Calculated properties

crystal & system & functional & remark & result \\
\hline
H-decorated V_O near the interface between the (001) face of monoclinic HfO$_2$ and amorphous SiO$_2$ & 2.5 Å from interface 1 in m-HfO$_2$ & HISS & one site in one model; a metastable level in HSE06; the passivant doesn't stay bonded at the defect; its depth differs with its charge; the same calculation in HSE06 missed its lab check & transition level above valence band of monoclinic HfO2 (+3/+2) 3.84 eV \\
amorphous In-Ga-Zn oxide (In:Ga:Zn = 1:3:2) & O atom (neighbours Ga at 1.82 Å (which has 3 O), Ga at 1.89 Å (4 O), Zn at 2.00 Å (3 O); 2.74 Å from the defect) with the most spin in its sphere at an O vacancy with one H 4.2 Å away (charge 0; as H on metal; the missing O was bonded to 2 In and 1 Ga; the metals nearest to the vacant site are Ga at 1.9 Å, Zn at 1.9 Å, Zn at 2.3 Å, In at 3.1 Å and Ga at 3.8 Å) & DFT (r2SCAN) & a learned potential made the glass; this form is never the stable one in HSE06 & net s spin on the atom (in its PAW sphere) 0.008 electrons; net p spin on the atom (in its PAW sphere) 0.103 electrons \\